## La3Ga3Al (#2), V_La× center (next to 2 Al, 6 Ga and 4 La), 28-atom cell
DFT-HSE06 results
DOS within ~0.4 eV of EF: 0.486 states/eV per atom

## TiMoSe2Te2 (#156)
LDA+SOC results
DOS within ~0.4 eV of EF: 0.431 states/eV per atom

## Pd5AgSi (P4/mmm), Ni substituting for Pd (12-fold site), 1 in 20
DFT-r2SCAN results
DOS within ~0.4 eV of EF: 0.603 states/eV per atom

## Pt4Sn (#15), Pt_Sn× center, 30-atom cell
DFT-r2SCAN results
DOS within ~0.4 eV of EF: 0.690 states/eV per atom

## Ba2Zn3In4Ga (#21), Sn_In center (site 2 of 3), 1 in 12
DFT-r2SCAN results
DOS within ~0.4 eV of EF: 0.362 states/eV per atom

## LaLuRh5B4 (#42)
DFT (LDA) results
DOS within ~0.4 eV of EF: 0.346 states/eV per atom

## Sr2Ag2PBi (#156), Ag_Bi× center, 24-atom cell
DFT-PBEsol results
DOS within ~0.4 eV of EF: 0.266 states/eV per atom

## Sc4AgCu2Zn (#166), Cd_Cu center, 1 in 8
HISS results
DOS within ~0.4 eV of EF: 0.529 states/eV per atom